Crystal	Space group	Case	Functional	Remark	Binding energy to the dislocation (positive if they attract, Fermi level 0.14 eV above the valence band) [eV]	Binding energy to the dislocation (positive if they attract, Fermi level 0.79 eV above the valence band) [eV]
GaAs	#216	arsenic on the gallium site at the undissociated screw dislocation, Burgers vector 1/2⟨110⟩, line along ⟨110⟩, core structure: glide set, reconstructed with a double period, one defect per 16.0 Å of line	r2SCAN	this method missed its lab check in Si	1.26	1.68